cobalt monoaluminide, (110) slab, about 8 Å thick by r2SCAN -> WF 4.92 eV
HfRe2 (P63/mmc), (10-10) surface, 9.0 Å film by PBEsol -> WF 4.09 eV
AgCu2 (P-3m1), (10-10) surface, 7.0 Å film by PBEsol -> WF 4.58 eV
(110) TaWMo₂ surface (#225), 6.7 Å film by PBE -> WF 4.86 eV
(100) ZrTiSi₂ surface (#31), 3.7 Å film by LDA -> WF 4.25 eV
(112̄0) HfZrN₂ surface (#187), 7.9 Å film by PBE -> WF 3.82 eV
(110) Ti₂GeSi₃ surface (#20), 11.9 Å film by PBE -> WF 4.59 eV
(010) Mo₂AsP surface (#26), 12.8 Å film by PBE -> WF 3.50 eV
barium monosilicide, (100) slab, about 8 Å thick, with Sr for the outermost Ba by PBEsol -> WF 3.40 eV
(100) MnFeB₂ surface (#31), 4.4 Å film by PBEsol -> WF 4.88 eV
(110) L21 Co₂ZnGe surface, 6.0 Å film by PBEsol -> WF 4.93 eV
Sn₃Ge₃H₂, nanosheet by PBE -> WF 4.03 eV